Computed values

Calculations on one gallium atom incorporated on the cobalt sublattice of CoSi2 at 3.8 Å below the Co/Si-terminated (110) face with rev-vdW-DF2 yield a vertical offset of Ga above the highest atoms of the clean substrate of -3.64 Å, a displacement Δr of Ga from its nominal lattice site of 0.15 Å, a nearest-neighbor Ga–Si distance of 2.51 Å, an atoms-in-molecules (AIM) charge of gallium of -0.30 e and a maximum host-atom displacement Δr_max of 0.35 Å.